First-principles data

At the r2SCAN on HSE06 geometries level, the Sr_Zr defect in monoclinic ZrO2 in P2_1/c (charge -1, spin 1/2, about C1 symmetry, nucleus: Zr with 7 O at 2.03 to 2.32 Å, 3.92 Å from the atom with the most spin) (remark: this charge is never the stable one; the isotropic part is numerically unsure by about 3 MHz; the isotropic part lacks core polarization; in a test radical the isotropic part was over 25% off the all-electron value) shows an isotropic ⁹¹Zr hyperfine coupling a of -6.66 MHz.